First-principles data

CsAu$_2$Zn in R-3m by r2SCAN+rVV10 => degree of current spin polarization (negative when minority-spin dominated) 0.0 %, root mean square Fermi velocity 9.32 10⁵ m/s, smallest principal plasma frequency 1.51 eV, ρ × λ 22.7 10⁻¹⁶ Ω m², resistivity times electron mean free path along the axis where the product is smallest 16.1 10⁻¹⁶ Ω m², ρ$_{0λ}$ along the worst transport axis 123.0 10⁻¹⁶ Ω m²
W$_2$Se$_3$S in P-6m2 by HSE => calculated direct gap E$_g$^dir 1.06 eV